{"compound": "orthorhombic AgCu2GaS4", "space_group": "Pmn21, #31", "system": "-3% uniaxial strain parallel to [001]", "method": "r2SCAN meta-GGA", "lattice constant a [Å]": 7.684, "lattice constant b [Å]": 6.480, "lattice constant c [Å]": 6.129, "density [g/cm³]": 4.711, "mean distance to the nearest neighbour [Å]": 2.280, "mean transverse strain [%]": 1.083}
{"compound": "alpha-O", "space_group": "C2/m", "system": "-3% biaxial strain in the (100) plane", "method": "rVV10", "lattice constant a [Å]": 5.869, "lattice constant b [Å]": 3.251, "lattice constant c [Å]": 4.112, "density [g/cm³]": 1.585, "mean distance to the nearest neighbour [Å]": 1.228, "shortest distance from O to its first shell of neighbours [Å]": 1.228, "observed": "unstrained O2 (α, C2/m): density = 1538 kg/m³, or 1.538 g/cm³"}